Simulation summary

Crystal; Symmetry; Functional; Remark; Volume per atom [Å3/atom]
Ta5Pd; Cmmm; r²SCAN; -; 17
Ir3RhCo4Al8; P4/mmm; MACE-MPA-0 (machine-learned potential); -; 13
ScTe3; Cmcm; r2SCAN+D3(BJ); -; 28
Fe8Si; I4/mmm; GGA-PBEsol; doubtful; 10